DFT-LDA run on Li8AlN (space group P3m1), compare: mixture finished: volume in LDA = 17.21 Å³ per atom, formation energy in LDA = -0.302 eV per atom
r2SCAN meta-GGA run on AgAu3 (space group I4/mmm) finished: calculated band gap = 0.0 eV
r2SCAN+rVV10 run on CsAg3TiS4 (space group P-43m) finished: static dielectric constant = 6
r2SCAN meta-GGA run on TiTaRu2 (space group R-3m) finished: formation energy = -0.6 eV/atom
r2SCAN+D4 run on Ge2Te3I4 (space group P-3m1) finished: hole mass in the lightest direction = 0.49 mₑ, holes' distance to the next band at their edge = 0.29 eV, mean electron mass within the layers = 0.12 mₑ
r2SCAN+D4 run on demicheleite-(I) (BiSI) finished: holes' least distance to the next band, among the states near their edge = 0.00 eV, hole mass in the lightest direction = 0.98 mₑ, hole mass in the heaviest direction = 1.93 mₑ, holes' distance to the next band at their edge = 0.12 eV
PBE0 run on Hg2SO4 (space group P2/c) finished: band gap by PBE0 = 3.81 eV
r2SCAN meta-GGA run on TcRh3 (space group R-3m) finished: resistivity at 300 K of a square wire 8 nm wide in r2SCAN = 13.0 μΩ cm